First-principles data

crystal  system  functional  remark  result
gaseous Mg(OEt)2  name: diethoxomagnesium  ωB97M-V//ωB97X-D3(BJ)  not checked against measurements  ionization energy without geometry relaxation 9.39 eV; IP_ad 8.96 eV; AEA 0.28 eV; VDE of the anion 1.10 eV
gaseous InOI  name: iodooxoindium  r2SCAN-D4//ωB97X-D3(BJ)  not checked against measurements  ionization energy without geometry relaxation 9.16 eV; AIE (cation rearranges) 7.95 eV; AEA 2.21 eV
gaseous MgI2  name: magnesium diiodide  B2GP-PLYP-D3(BJ)//ωB97X-D3(BJ)  -  ionization energy without geometry relaxation 9.63 eV
gaseous YCl  name: yttrium monochloride  r2SCAN-D4//ωB97X-D3(BJ)  not checked against measurements  ionization energy without geometry relaxation 6.15 eV; IP_ad 6.18 eV; VEA 0.93 eV; AEA 1.03 eV; VDE of the anion 1.15 eV
gaseous WOBr2  name: dibromooxotungsten  PBE0-D3(BJ)//ωB97X-D3(BJ)  not checked against measurements; a ground state's spin is unsure  ionization energy without geometry relaxation 8.73 eV; IP_ad 8.49 eV; VEA 1.83 eV; AEA 1.88 eV
gaseous MoCl3(OEt)  name: trichloro(ethoxo)molybdenum  ωB97M-V//ωB97X-D3(BJ)  not checked against measurements  ionization energy without geometry relaxation 8.48 eV; IP_ad 8.08 eV; VEA 1.47 eV; AEA 2.49 eV; VDE of the anion 3.34 eV
gaseous SnCl3(OAc)  name: (acetato)trichlorotin  ωB97M-V//ωB97X-D3(BJ)  not checked against measurements  ionization energy without geometry relaxation 11.48 eV; AIE (cation rearranges) 10.26 eV; VEA 0.77 eV; AEA 2.25 eV; VDE of the anion 3.70 eV
gaseous TiMe2  name: dimethyltitanium  r2SCAN-D4//ωB97X-D3(BJ)  not checked against measurements  ionization energy without geometry relaxation 6.86 eV; IP_ad 6.70 eV; VEA 0.41 eV; AEA 0.45 eV; VDE of the anion 0.46 eV
gaseous NbF2Cl3  name: trichlorodifluoroniobium  PBE0-D3(BJ)//ωB97X-D3(BJ)  not checked against measurements  ionization energy without geometry relaxation 11.99 eV; IP_ad 10.50 eV; VEA 1.96 eV; AEA 3.01 eV; VDE of the anion 3.41 eV
gaseous BMe2(OiPr)  name: isopropoxydimethylborane  B2GP-PLYP-D3(BJ)//ωB97X-D3(BJ)  not checked against measurements  ionization energy without geometry relaxation 10.12 eV; IP_ad 9.32 eV
gaseous GeH(GeH3)  name: (germyl)hydridogermanium  PBE0-D3(BJ)//ωB97X-D3(BJ)  -  ionization energy without geometry relaxation 8.67 eV
gaseous GaCl2(OSiH3)  name: dichloro(siloxo)gallium  ωB97M-V//ωB97X-D3(BJ)  not checked against measurements  ionization energy without geometry relaxation 11.37 eV; IP_ad 10.34 eV; VEA 0.30 eV; AEA 1.80 eV; VDE of the anion 3.24 eV
gaseous ZrF3Cl  name: chlorotrifluorozirconium  B2GP-PLYP-D3(BJ)//ωB97X-D3(BJ)  -  ionization energy without geometry relaxation 12.51 eV
gaseous TeOF3  name: trifluorooxotellurium  ωB97M-V//ωB97X-D3(BJ)  not checked against measurements  ionization energy without geometry relaxation 12.55 eV; VEA 3.63 eV; VDE of the anion 5.45 eV
gaseous Ge(OH)4  name: tetrahydroxygermane  PBE0-D3(BJ)//ωB97X-D3(BJ)  not checked against measurements  ionization energy without geometry relaxation 11.41 eV; IP_ad 10.71 eV; AEA 0.02 eV; VDE of the anion 2.13 eV
gaseous GaCl2(NMe3)  name: dichloro(trimethylamine)gallium  B2GP-PLYP-D3(BJ)//ωB97X-D3(BJ)  not checked against measurements  ionization energy without geometry relaxation 7.52 eV; IP_ad 6.25 eV; VEA 1.15 eV; AEA 2.16 eV; VDE of the anion 3.13 eV